| crystal | space group | functional | remark | energy relative to the composition-weighted average of In$_4$BN$_2$As$_3$ and Al$_4$BN$_2$As$_3$ in their R3m forms [meV atom⁻¹] |
|---|---|---|---|---|
| Al$_7$InB$_2$N$_4$As$_6$ | Pm | r²SCAN | doubtful: it includes the strain energy of another functional's geometry | 10.88 |
| Al$_2$In$_2$BN$_2$As$_3$ | Pm | HSE | doubtful: it includes the strain energy of another functional's geometry | 5.160 |